Computed values

- SrY2Co2Si3O12 (space group I41/acd): r²SCAN+U average volume per atom 11 Å³ per atom
- Hg2CdZnSeS3 (space group #8): hybrid DFT (HSE06) theoretical band-gap energy 1.2 eV
- InTaO3 (space group #12): hybrid DFT (HSE06) theoretical band-gap energy 2.4 eV
- C4H4I2 (space group #2): r²SCAN+rVV10 elastic shear modulus 5 GPa, Young's modulus 13 GPa
- ScAlTe (space group #129): DFT (r2SCAN) net spin moment 0.2 μB per atom
- La4Si3O12 (space group #220): DFT (r2SCAN) D_calc 5.02 g/cm3, decomposition energy ΔEd (compound minus competing phases) 37 meV per atom, crystal binding energy relative to isolated atoms 6.84 eV atom⁻¹; vs measured: La4Si3O12 (hexagonal, P63/m): density = 5310 kg/m³
- La4Zn3O9 (space group #62): r²SCAN+U theoretical band-gap energy 2.3 eV
- Rb2KMg2F7 (space group #139): hybrid DFT (HSE06) theoretical minimum direct band gap 9.15 eV
- SrZnAsH (space group #129): DFT (r2SCAN) enthalpy of formation -0.8 eV atom⁻¹
- TaNiPd4Au4 (space group #38): DFT (r2SCAN) B0 177 GPa
- Cr2GeO6 (space group #62): DFT (r2SCAN) D_calc 4.81 g/cm3, decomposition energy ΔEd (compound minus competing phases) 65 meV per atom, crystal binding energy relative to isolated atoms 5.10 eV atom⁻¹
- Y3Pt5Se (space group #139): r²SCAN, for its lowest face surface energy γ 0.35 J m⁻², WF 3.40 eV
- TiV2Tc2Ru (space group #65): DFT (r2SCAN) average volume per atom 14 Å³ per atom
- SrSc2O4 (space group #227): DFT (PBEsol) D_calc 4.11 g/cm3, decomposition energy ΔEd (compound minus competing phases) 54 meV per atom; vs measured: SrSc2O4 (Pnma): density = 4.59 g/cm³
- Sr11Ge4N6 (space group #125): DD-r²SCANH with spin-orbit coupling theoretical band-gap energy 0.6 eV
- Na4Nb2S11 (100) (space group #5): DFT (r2SCAN) E_surf 0.2 J m⁻²